[PBEsol] Cu on a Si site at the Si-terminated NiSi2(111)/Ti-terminated TiN(111) coincidence interface, one solute atom per 0.88 nm², with TiN strained -2.8% and -2.8% to fit a 7:12 surface-cell match at 10.9° rotation (remark: not checked against measurements; an idealized interface, with no sites tried inside the TiN): minimum segregation energy over all sites, relative to a substitutional site in bulk NiSi2 (negative if bound) = 0.38 eV